First-principles data

Calculations on Al on Hf's site in monoclinic HfO2 in P21/c (charge +1, spin 1, about C1 symmetry, nucleus: Hf with 7 O at 2.03 to 2.25 Å, 2.25 Å from the atom with the most spin) with PBEsol on HSE06 geometries (remark: a lower, rearranged state exists; the isotropic part lacks core polarization) yield a ¹⁷⁷Hf Fermi contact hyperfine interaction of -11.4 MHz and an axial part (A∥ − A_iso)/2 of the ¹⁷⁷Hf hyperfine tensor of -0.39 MHz.